[DFT (r2SCAN)] CuBaTe2 (space group P4/nmm), (001) surface: vacuum work function = 4.85 eV